pristine surface of amorphous InGaZnO₄, Zn atom (in C2H5Zn; bonded to C, and to 2 O of the surface) of reacted ZnEt2 (split into C2H5Zn (on O) and C2H5 (on In)), surface coverage 0.86 nm⁻² by PBEsol ΔSCF on r²SCAN+rVV10 geometries (remark: not checked against measurements; one small patch, and a learned potential made the glass; other products may be lower) -> core-level Zn 2p3/2 binding-energy shift (relative to Zn bonded to 2 C in gaseous ZnEt2) -1.27 eV